Computed values

We ran HSE on CuAsO4 [C2/m] and found that its calculated band gap is 2.15 eV.
When CoFeF6 [P-1] is calculated with HSE, the calculated band gap is 3.86 eV.
When calcium zirconium trioxide [P4/mbm] is calculated with HSE, the calculated band gap is 4.87 eV.
We ran HSE on Na4Y3InO8 [R-3m] and found that its calculated band gap is 4.48 eV.
We ran r²SCAN+rVV10 on Na2AgPaBr8 [P2/m] and found that its calculated band gap is 0.83 eV.
When BaHgSiSe4 [Ama2] is calculated with r²SCAN+rVV10, the calculated band gap is 1.99 eV.
We ran HSE on CsInAl2Cl8 [R-3] and found that its calculated band gap is 5.07 eV.
When BeGeAs2 [I-42d] is calculated with HSE, the calculated band gap is 1.30 eV.